{"formula": "fluorapatite (Ca5P3O12F)", "case": "at T = 300 K", "measured": "thermal conductivity = 2 W/(m K) (fluorapatite), thermal conductivity = 2 W/(m K) (single crystal, along c)", "xc": "DFT-r2SCAN", "a-axis lattice thermal conductivity [W/m-K]": 1.6, "lattice thermal conductivity along the b axis [W/m-K]": 1.6, "c-axis phonon thermal conductivity k_ph [W/m-K]": 1.7}
{"formula": "Si–N–O glass (40 at.% Si, 40 at.% N and 20 at.% O)", "case": "Ag atom occupying a Si site", "xc": "DFT-HSE06", "remark": "this method failed its lab check in oxides; a learned potential made the glass", "SD of the (-1/-2) level above E_V over sites [eV]": 1.14}
{"formula": "Sr2Ni2AsP", "sg": "P-6m2", "xc": "DFT-r2SCAN", "luminous transmittance of a 10 nm thick film [%]": 48}
{"formula": "MnAuTe4 (manganese gold telluride)", "sg": "C2/m, no. 12", "case": "Mössbauer signal from 197Au nuclei", "xc": "r²SCAN+rVV10", "Au quadrupole splitting [mm/s]": -2.39, "Au-site V_zz [×10²¹ V/m²]": -22.4, "η of the EFG at Au": 0.15}
{"formula": "Ag(001)/α-cristobalite-type SiO2(111) stack", "measured": "Ag on SiO2: work of adhesion = 0.174 J/m² (1373 K, liquid metal, in He-5%H2, sessile drop)", "xc": "r²SCAN+rVV10", "remark": "this method failed a lab check: a work of adhesion's change between two substrates", "ideal work of separation (W_sep) [J m⁻²]": 0.28, "work of adhesion (limited to the metal's work of cohesion) [J m⁻²]": 0.28, "equilibrium contact angle [degrees]": 142}
{"formula": "Ca-Ir-Sn compound CaIrSn", "sg": "Pnma, no. 62", "case": "Mössbauer signal from 193Ir nuclei", "xc": "DFT-r2SCAN", "Ir quadrupole splitting [mm/s]": 2.55, "Ir-site V_zz [×10²¹ V/m²]": 16.4, "η of the EFG at Ir": 0.21}
{"formula": "AgAsF7", "sg": "Imma, no. 74", "xc": "r²SCAN shifted to the HSE06 gap", "Abbe number V_d": 5.0}
{"formula": "InS", "sg": "Pnnm", "case": "Cl on S's site", "xc": "r²SCAN with HSE06 band edges", "trap level E_t − E_v (−1/+1) [eV]": 2.03, "trap depth E_c − E_t (−1/+1) [eV]": 0.17}
{"formula": "Ca8Pt2Ag", "sg": "Cm", "xc": "DFT-r2SCAN", "single-crystal elastic constant C46 [GPa]": -0.8}
{"formula": "CrFeAlB2 (chromium iron aluminum boride)", "sg": "Amm2, no. 38", "xc": "r²SCAN with spin–orbit coupling", "magnetocrystalline anisotropy energy per unit volume [MJ/m³]": 0.050, "MCA energy [meV per magnetic atom]": 0.014, "magnetic anisotropy field H_K [T]": 0.50, "hardness parameter κ": 0.99, "theoretical limit of the magnetic energy product (BH)_max [kJ/m³]": 13}
{"formula": "MgCu2SiSe2S2", "sg": "Fmm2, no. 42", "case": "vanadium atom occupying a Mg lattice site", "xc": "DD-RSH-CAM", "trap level E_t − E_v (0/+1) [eV]": 0.33}
{"formula": "Ti-Fe-Pd compound Ti5Fe4Pd", "sg": "P4/mmm, no. 123", "xc": "r²SCAN with spin–orbit coupling", "magnetocrystalline anisotropy energy per unit volume [MJ/m³]": -0.19, "MCA energy [meV per magnetic atom]": -0.042}
{"formula": "Ca2NbO4 (calcium niobium oxide)", "sg": "Pbam, no. 55", "xc": "DFT-r2SCAN", "modulus of rigidity (G) [GPa]": 70.2, "Young's modulus E [GPa]": 181, "Poisson coefficient": 0.29, "D_calc [g/cc]": 4.44, "bulk modulus B [GPa]": 142, "universal anisotropy index A^U": 0.52}
{"formula": "Sr3Lu4O9 (strontium lutetium oxide)", "sg": "R3, no. 146", "xc": "GW (G0W0@r²SCAN)", "computed min. direct gap [eV]": 5.64, "computed band gap in the presence of spin-orbit coupling [eV]": 5.45, "computed lowest direct energy gap with spin–orbit effects [eV]": 5.45}
{"formula": "La-Mg-Pd-Pt compound La2Mg4PdPt", "sg": "Amm2, no. 38", "xc": "DFT-r2SCAN", "Pt-site V_zz [×10²¹ V/m²]": 31.0, "η of the EFG at Pt": 0.63}
{"formula": "Ta2IrPd", "sg": "P4/mmm", "xc": "DFT-r2SCAN", "Ta-site V_zz [×10²¹ V/m²]": 0.97, "absolute value of the nuclear quadrupole coupling constant of tantalum [MHz]": 74.6, "highest Ta NQR frequency [MHz]": 16.0, "Ir-site V_zz [×10²¹ V/m²]": -0.78, "η of the EFG at Ir": 0.00}